Simulation summary

At the DFT-HSE06 level, Na on Al's site in wurtzite AlN (space group P63mc) (charge 0, spin 1, about Cs symmetry, nucleus: N with 4 Al at 1.87 to 1.90 Å, 2.85 Å from the atom with the most spin, mean of 2 alike) shows an a_iso(¹⁴N) of 1.83 MHz, a nitrogen-14 anisotropic hyperfine parameter (A∥ − a)/2 of 1.46 MHz, a quadrupolar coupling constant C_Q for nitrogen-14 of -0.08 MHz, a N↑ − N↓ in the atom's Voronoi cell of 0.049 electrons, a PAW-sphere s spin population of the atom of 0.002 electrons and a N_p↑ − N_p↓ in the atom's PAW sphere of 0.037 electrons. According to DFT-HSE06, a defect pair of a substitutional carbon impurity at the boron site and the nitrogen vacancy (C(B)–V(N)) in c-BN (charge +1, spin 1/2, about C3v symmetry, nucleus: N with 4 B at 1.52 to 1.57 Å, 4.09 Å from the atom with the most spin, mean of 3 alike) has an a_iso(¹⁴N) of 3.55 MHz, a nitrogen-14 anisotropic hyperfine parameter (A∥ − a)/2 of 0.93 MHz, a quadrupolar coupling constant C_Q for nitrogen-14 of 0.26 MHz, a η of 0.65, a N↑ − N↓ in the atom's Voronoi cell of 0.015 electrons and a PAW-sphere s spin population of the atom of 0.001 electrons. At the DFT-HSE06 level, a defect pair of a substitutional lithium impurity at the gallium site and a substitutional phosphorus impurity at the nitrogen site (Li(Ga)–P(N)) in wurtzite GaN (charge -1, spin 1/2, about C3v symmetry, nucleus: N with 4 Ga at 1.95 to 1.96 Å, 3.4 Å from the atom with the most spin, mean of 3 alike) shows an a_iso(¹⁴N) of 5.02 MHz, a nitrogen-14 anisotropic hyperfine parameter (A∥ − a)/2 of 1.78 MHz, a quadrupolar coupling constant C_Q for nitrogen-14 of 0.25 MHz, a η of 0.14, a N↑ − N↓ in the atom's Voronoi cell of 0.033 electrons and a PAW-sphere s spin population of the atom of 0.002 electrons. According to PBEsol on HSE06 geometries, interstitial Ir in β-Si3N4 (space group P63/m) (charge 0, spin 1/2, about C1 symmetry, nucleus: N with 3 Si at 1.75 Å, 2.76 Å from the atom with the most spin) has an a_iso(¹⁴N) of 6.96 MHz, a nitrogen-14 anisotropic hyperfine parameter (A∥ − a)/2 of 2.05 MHz, a quadrupolar coupling constant C_Q for nitrogen-14 of -1.51 MHz and a N↑ − N↓ in the atom's Voronoi cell of 0.046 electrons.